First-principles data

Formula; System; Functional; Remark; Result
bare W(110); "reaction Si2Cl6 → Si(SiCl3)Cl2* + Cl* at a full inhibitor layer of (dimethylamino)trimethylsilane (bound by SiMe3(NMe2) → SiC5H14N* + ½ H2; 2.0 per nm²), 1.48 nm² cell, gas at 10 Pa"; transition-state theory on optB88-vdW//r2SCAN+rVV10; "not checked against measurements; from a constrained structure, not a true saddle; the inhibitors move aside, over an unknown barrier; the top may be a constrained point on the way into the layer; with estimated vibrations"; decadic logarithm of the reaction probability per incident molecule at 400 °C -7.5
bare TiN(100); "reaction [C2H3O2]* + Mo(CO)6 → [C2H3O2]Mo(CO)5* + CO at a full inhibitor layer of acetic acid (bound by AcOH → C2H3O2* + ½ H2; 5.6 per nm²), less one molecule per cell,, 1.78 nm² cell, gas at 10 Pa"; transition-state theory on r2SCAN+rVV10; "not checked against measurements; an upper limit; with estimated vibrations"; "Arrhenius activation energy of the reaction from the adsorbed state at 250 °C 1.53 eV; log10 of the prefactor of the reaction from the adsorbed state in s⁻¹ at 250 °C 13.1; log10(k/s⁻¹) from the adsorbed state at 250 °C -1.6; decadic logarithm of the reaction probability per incident molecule at 250 °C -11.9"